Calculated properties

orthorhombic InY$_3$O in Ama2, No. 40, (010)-oriented surface, In-terminated, with 3 Y beneath / r²SCAN+rVV10 / work function φ 3.8 eV
cubic Ir$_2$Ti$_4$O in Fd$\bar{3}$m, No. 227, (100)-oriented surface, terminated by 4 Ti, with Ti beneath / DFT-r2SCAN / work function φ 3.7 eV